HSE06 on r2SCAN geometries gives a Ga atom (bonded to 4 O; 3.80 Å from the defect) at interstitial H (charge -1; as a hydroxyl; nearest metals Zn at 2.5 Å, Ga at 2.5 Å, Zn at 2.6 Å, Zn at 2.7 Å and Zn at 3.0 Å) in Ga-Zn-O in the amorphous phase (Ga:Zn at. ratio 1:2) (remark: such values missed their lab check; a learned potential made the glass; metals trap two of the electrons, and in HSE06 such forms are almost never as stable as charge +1; includes a lasting rearrangement of the glass) a C_Q(⁷¹Ga) of 16.9 MHz.